Computed values

fluorite-type CoSi2 (110) surface in Fm-3m, #225, 5.6-Å-thick slab; PBE; mean density of states in a window of roughly ±0.2 eV centred on E_F 0.499 states/eV per atom
Si4C3Ge (010) surface in Cm, #8, 4.8-Å-thick slab; PBEsol; mean density of states in a window of roughly ±0.2 eV centred on E_F 0.316 states/eV per atom